{"compound": "brucite (H₂MgO₂)", "system": "atomically thin sheet, 3L", "method": "r²SCAN+D4", "electron affinity [eV]": 0.60}
{"compound": "cadmium(II) chloride", "space_group": "R3̄m", "system": "atomically thin sheet, 2L", "method": "PBE+D3(BJ)", "cleavage energy Ecl [J m⁻²]": 0.20}
{"compound": "O₄SnTi", "space_group": "F4̄3m", "method": "r²SCAN", "calculated widest DOS gap near the Fermi level EF [eV]": 4.463, "calculated energy of the lowest unoccupied state relative to the highest occupied state [eV]": 4.463}
{"compound": "GaInN₄Sc₂(110) surface", "space_group": "P4/mmm", "system": "11.2 Å thin film", "method": "MACE-MPA-0 (machine-learned potential)", "specific surface energy [J m⁻²]": 0.94}
{"compound": "Al₅As₃InP₃(010) surface", "space_group": "Cm", "system": "17.9 Å thin film", "method": "DFT-LDA", "remark": "doubtful: it includes the strain energy of another functional's geometry", "specific surface energy [J m⁻²]": 0.95}
{"compound": "NbMoS2Se2", "space_group": "P3m1", "system": "neutral S-on-Mo antisite, 24-atom cell, from the pure elements", "method": "r²SCAN+D3(BJ)", "formation energy [eV]": 5.86}
{"compound": "O₄TiW(100) surface", "space_group": "I4̄m2", "system": "7.8 Å thin film", "method": "r²SCAN", "average nearest-neighbour interatomic distance [Å]": 1.883, "geometric slab thickness excluding atomic radii [Å]": 6.873, "minimum nearest-neighbour distance [Å]": 1.770}
{"compound": "Br₃CsHf", "space_group": "P6₃/mmc", "method": "GGA-PBE", "calculated VBM–CBM gap [eV]": 0.00}
{"compound": "ordered Hf₀.₅Zr₀.₅O₂", "space_group": "C2/m", "system": "neutral Zr monovacancy, 36-atom cell, chemical potentials of the pure elements", "method": "LAK", "remark": "doubtful: it includes the strain energy of another functional's geometry", "formation energy [eV]": 18.93}
{"compound": "ordered Ga₀.₅Al₀.₅As", "space_group": "Cm", "method": "HSE06@PBE", "calculated widest DOS gap near the Fermi level EF [eV]": 1.845, "calculated energy of the lowest unoccupied state relative to the highest occupied state [eV]": 1.845}
{"compound": "AgAl₂Ti", "space_group": "P4/mmm", "method": "GGA-PBEsol", "remark": "without LO-TO splitting", "top zone-centre optical mode [cm^-1]": 293}
{"compound": "B₂C₄Li", "space_group": "Cmmm", "system": "N-for-B substitution, on 1 of 8 sublattice sites", "method": "GGA-PBE", "length of lattice vector a [Å]": 4.513, "b-axis lattice constant [Å]": 7.787, "c-axis lattice parameter [Å]": 3.792, "average nearest-neighbor distance at the 3-coordinate dopant site [Å]": 1.478, "atomic volume change ΔΩ/Ω0 [%]": 0.096}
{"compound": "AlCMoTi", "space_group": "P6̄m2", "system": "neutral Ti monovacancy, 32-atom supercell", "method": "DFT-LDA", "mean outward NN displacement Δr around the defect [Å]": -0.016, "maximum host-atom displacement [Å]": 0.102}
{"compound": "CdZnTe2", "space_group": "P3m1", "system": "(11-20) surface, 8.8 Å film", "method": "GGA-PBE", "VBM depth below vacuum [eV]": 5.43}
{"compound": "NbRu₂Ti", "space_group": "Fm3̄m", "method": "DFT-LDA", "remark": "doubtful: it includes the strain energy of another functional's geometry", "E_f [eV atom⁻¹]": -0.42}
{"compound": "Mg3Zn2O5", "space_group": "R-3m", "method": "DFT-LDA", "calculated widest DOS gap near the Fermi level EF [eV]": 2.961, "calculated energy of the lowest unoccupied state relative to the highest occupied state [eV]": 2.961}